Computed values

Calculations on monoclinic Ag2NiInF8 (P2/m, monoclinic) with r²SCAN+U yield a mean on site force constant (Ag) of 123 N/m, a mean on site force constant (Ni) of 222 N/m, a mean on site force constant (In) of 305 N/m and a mean on site force constant (F) of 94 N/m. With r²SCAN+U, we obtain for NiGeO3 (R-3) a mean on site force constant (Ni) of 202 N/m, a mean on site force constant (Ge) of 434 N/m and a mean on site force constant (O) of 261 N/m.